First-principles data

Crystal	Case	Functional	Remark	Result
CHCHCCCH2CHC(ads) → CCHCH2CCCHC(ads) + H(ads) on the Ir(111) surface	-	RPBE//rev-vdW-DF2	-	Ea from the adsorbed reactant 0.89 eV
the reaction CH3F* → CH3* + F* on Al/Ir-terminated IrAl(110)	-	optB88-vdW//rev-vdW-DF2	the same calculation in rev-vdW-DF2 missed its lab check	Ea from the adsorbed reactant 0.86 eV; TS energy vs. gas-phase reactant 0.51 eV
elementary step C2H5* + * → CH3* + CH2* on Cu(111)	-	r2SCAN+rVV10//rev-vdW-DF2	the same calculation in rev-vdW-DF2 missed its lab check	Ea from the adsorbed reactant 1.52 eV
reaction N2* → 2 N* on Si-terminated ZrSi2(021) (axes c < a < b)	-	r2SCAN+rVV10//rev-vdW-DF2	the same calculation in rev-vdW-DF2 missed its lab check	Ea from the adsorbed reactant 1.13 eV; TS energy vs. gas-phase reactant 0.78 eV
reaction Mo(Cp)* → Mo(cyclo[CCHCHCHCH])* + H* on Mo(110)	-	RPBE//rev-vdW-DF2	the barrier may be too low, as DFT didn't follow the whole path	Ea from the adsorbed reactant 0.72 eV
the reaction Rh(cod)(Cp)* → Rh(cyclo[CH2CH2CHCHCH2CHCHCH])(Cp)* + H* on Rh(111) precovered with 7.6 O per nm²	1.57 nm² cell, cod: 1,5-cyclooctadiene	optB88-vdW//rev-vdW-DF2	the same calculation in rev-vdW-DF2 missed its lab check on clean surfaces' barriers; the layer rearranges into a higher form than its reference, and a lower one may exist; the search may have missed a lower arrangement of the layer	Ea from the adsorbed reactant 0.76 eV; difference in gas-referenced transition-state energy between the covered and clean surfaces (covered − clean) 0.03 eV
CHOH* ⟶ COH* + H* at the Si-terminated (011) facet of RhSi (MnP structure type, lattice constants b < a < c)	-	rev-vdW-DF2	this method missed its lab check	Ea from the adsorbed reactant 1.39 eV
decomposition of surface-bound C2H2 to 2 surface-bound CH fragments on the Ru(10-11) facet	-	RPBE//rev-vdW-DF2	-	Ea from the adsorbed reactant 0.41 eV; TS energy vs. gas-phase reactant -2.20 eV
decomposition of *CH3C to *CH3 and *C over IrSi(011) with Si termination (axis convention b < a < c)	-	rev-vdW-DF2	this method missed its lab check	Ea from the adsorbed reactant 2.13 eV
the reaction CH3CH2C* → CH3CHC* + H* on Al-terminated Al3Ti(110)	-	optB88-vdW//rev-vdW-DF2	the same calculation in rev-vdW-DF2 missed its lab check	Ea from the adsorbed reactant 0.62 eV
SiHCl3* → SiHCl2* + Cl* on the Si-terminated tetragonal WSi2(112) surface	-	rev-vdW-DF2	this method missed its lab check	Ea from the adsorbed reactant 0.53 eV; TS energy vs. gas-phase reactant 0.13 eV
SiFN(CH3)2(a) → N(CH3)2(a) + SiF(a) at the Si-terminated MoSi2(112) surface, tetragonal polymorph	-	optB88-vdW//rev-vdW-DF2	the same calculation in rev-vdW-DF2 missed its lab check; the surface itself rearranges	Ea from the adsorbed reactant 0.24 eV
H transfer from adsorbed HCN to the Ni/Si-terminated NiSi(010) surface (unit cell with b < a < c) to give CN* and H*	-	rev-vdW-DF2	this method missed its lab check; the surface itself rearranges	Ea from the adsorbed reactant 1.20 eV; TS energy vs. gas-phase reactant -0.58 eV
*SiHN(CH3)2 → *SiN(CH3)2 + *H on Mo3Si(110) (Si-terminated)	-	r2SCAN+rVV10//rev-vdW-DF2	the same calculation in rev-vdW-DF2 missed its lab check; the top lies below the separated reactants or products	Ea from the adsorbed reactant 0.23 eV
decomposition of TiCl3* into TiCl2* and Cl* over Si/Ti-terminated TiSi2(131) in the C54 phase (lattice constants ordered a < b < c)	-	RPBE//rev-vdW-DF2	-	Ea from the adsorbed reactant 0.88 eV
CH3CN(ads) → CH2CN(ads) + H(ads) on the Co(0001) surface	-	rev-vdW-DF2	this method missed its lab check	Ea from the adsorbed reactant 0.87 eV; TS energy vs. gas-phase reactant -0.92 eV
ScBr2* → ScBr* + Br* on Al/Sc-terminated Al3Sc(111)	-	r2SCAN+rVV10//rev-vdW-DF2	the same calculation in rev-vdW-DF2 missed its lab check	Ea from the adsorbed reactant 1.03 eV
reaction Mo((CH3)3CN)2(N(CH3)2)(NH)* → Mo((CH3)3CN)2(N(CH3)2)* + NH* on Mo/N-terminated β-Mo2N(001)	-	r2SCAN+rVV10//rev-vdW-DF2	the same calculation in rev-vdW-DF2 missed its lab check; the program warned about an electronic state	Ea from the adsorbed reactant 1.15 eV
reaction Ti(N(CH3)2)2(NH)* → Ti(N(CH3)2)2* + NH* on N/Ti-terminated TiN(100)	-	optB88-vdW//rev-vdW-DF2	the same calculation in rev-vdW-DF2 missed its lab check	Ea from the adsorbed reactant 2.54 eV
reaction cyclo[C(CHC)CCCHCH]* → cyclo[CCCCHCH]* + CHC* on Al-terminated RuAl(100)	-	rev-vdW-DF2	this method missed its lab check	Ea from the adsorbed reactant 1.75 eV
*AlHF → *AlF + *H on Al3Ta(110) (Al-terminated)	-	optB88-vdW//rev-vdW-DF2	the same calculation in rev-vdW-DF2 missed its lab check; the saddle has no imaginary mode on a rigid slab; the top lies below the separated reactants or products	Ea from the adsorbed reactant 0.61 eV
*CH3CH(O)CHN(CH2)CH2 → *CH3CHCHN(CH2)CH2 + *O on NiSi2(111) (Si-terminated)	-	rev-vdW-DF2	this method missed its lab check	Ea from the adsorbed reactant 1.05 eV
surface reaction CH3NCH_ads → CH3N_ads + CH_ads on CoSi2(111), Si termination	-	r2SCAN+rVV10//rev-vdW-DF2	the same calculation in rev-vdW-DF2 missed its lab check	Ea from the adsorbed reactant 1.58 eV
AlI2* → AlI* + I* on Al/Ni-terminated NiAl(110)	-	RPBE//rev-vdW-DF2	-	Ea from the adsorbed reactant 0.12 eV